Calculated properties

Formula; System; Theory; Remark; Energy change from the stoichiometric interface (relative to O2 at 0 K, uncorrected) [eV per O removed]
a shorted capacitor of polar (Pca21) Hf0.5Zr0.5O2 (111) between Ir(111) electrodes; 6 cation planes thick, ordered alloy, fcc Ir strained to fit the film, abrupt single-domain model, polarization counted from cubic fluorite, with 1/2 O removed for each outermost cation at its top interface, polarized toward the top interface; PBEsol with a finer k-mesh on r2SCAN+rVV10 geometries; "not checked against measurements; includes any change in the interface's reconstruction"; 2.92
shorted metal-ferroelectric-metal structure of Pca2_1 ZrO2(001) with Mo(110) as top and bottom electrodes; 8 cation planes thick, bcc Mo strained to fit the film, abrupt single-domain model, polarization counted from cubic fluorite, with 1/2 O removed for each outermost cation at its top interface, polarized away from the top interface; PBEsol with a finer k-mesh on r2SCAN+rVV10 geometries; "not checked against measurements; includes any change in the interface's reconstruction"; 4.28